First-principles data

PBEsol+D3(BJ) gives an isolated sheet of BiCl$_{3}$ (bismuth chloride) an electron affinity (EA) of 4.2 eV.
DFT (LDA) predicts that a freestanding sheet of Bi2SSeTe (remark: doubtful) has an electron affinity (EA) of 5.2 eV.
DFT-PBEsol gives an isolated sheet of ZrS$_{2}$ (zirconium disulfide) an electron affinity (EA) of 5.3 eV.
DFT-PBEsol gives a sheet of Ge4P2BrCl (+6% uniaxial strain in its plane, at right angles to a shortest lattice vector, other dimensions held) (remark: doubtful) an electron affinity (EA) of 4.4 eV.
r2SCAN+SOC predicts that a sheet of TeMoO6 (on the lattice of WMoO6) (remark: doubtful) has an electron affinity (EA) of 7.8 eV.
SCAN predicts that an isolated sheet of CrI$_{3}$ (chromium triiodide) has an electron affinity (EA) of 4.2 eV.
DFT-PBE gives an isolated sheet of BiSbSe$_{3}$ (remark: doubtful) an electron affinity (EA) of 5.2 eV.
r2SCAN+D3(BJ) predicts that an isolated sheet of WSeTe (biaxial in-plane strain ε = -1%) (remark: doubtful) has an electron affinity (EA) of 3.9 eV.
PBE+D4 predicts that an isolated sheet of BiSbTe$_{3}$ (uniaxially strained in-plane by +0.75%, normal to a shortest lattice vector) has an electron affinity (EA) of 4.3 eV.
DFT-r2SCAN predicts that an isolated sheet of MoWTe$_{4}$ has an electron affinity (EA) of 3.8 eV.
DFT-PBE gives a sheet of Ge2CrMoTe6 an electron affinity (EA) of 4.8 eV.
DFT-PBEsol gives an isolated sheet of Sb$_{2}$S$_{3}$ (antimony trisulfide) an electron affinity (EA) of 5.2 eV.